CaNiAgSi2 (space group I-4m2) | PET-OMat-S (machine-learned potential) | elastic stiffness c44: 48.55 GPa | polycrystalline Poisson's ratio ν (Hill average): 0.308 | polycrystalline longitudinal sound velocity: 5.422 km/s | v_t (polycrystal): 2.856 km/s | elastic-constant Debye temperature T_D: 367.7 K
indium gallium phosphide InGa₆P₇ (space group R3m), -1% (0001) biaxial strain | r2SCAN+rVV10 | strain energy: 2.591 meV/atom | ⟨σ_∥⟩ (tension positive): -2.027 GPa
InGa₃BAs₅ (space group R3m) | MACE-MPA-0 (machine-learned potential) | polycrystalline shear modulus in the Voigt-Reuss-Hill approximation: 28.69 GPa | modulus of elasticity (Hill average): 74.97 GPa | elastic stiffness c11: 106.8 GPa | elastic stiffness c12: 46.58 GPa | elastic stiffness c13: 36.16 GPa | elastic stiffness c33: 130.4 GPa
delta-Al₃Ni₂ (space group P3̄m1), [112̄0] axis strained uniaxially by -1% | r²SCAN | lattice parameter a: 4.006 Å | unit-cell edge length c: 4.870 Å | mass density: 4.899 g/cm³ | mean nearest-neighbour (NN) spacing: 2.414 Å | minimum first-shell coordination distance d_min of Ni: 2.406 Å | maximum distance from Ni to its first-shell neighbors: 2.726 Å; vs measured: unstrained Al3Ni2 (Al3Ni2 type, P-3m1): a = 4.036, c = 4.9 Å; unstrained Al3Ni2 (P-3m1): density 4.787 g/cm³ (X-ray)